We ran PBEsol on a cluster of 3 Pt atoms on the bare RuO2(110) surface (lowest-energy structure found, unreacted with the surface) (remark: the same calculation in r2SCAN+rVV10 missed its lab check; includes a change of the slab's own moment; the slab's magnetism may be an artefact) and found that its energy to detach one atom as an isolated adatom is 1.36 eV.
We ran r2SCAN+rVV10 on a 4-atom Zn cluster on bare InP(110) (lowest form found, unreacted with the surface) (remark: this method missed its lab check; may include a change of the surface itself; the intact adatom is only metastable; the flat form isn't level) and found that its energy to detach one atom as an isolated adatom is -0.20 eV.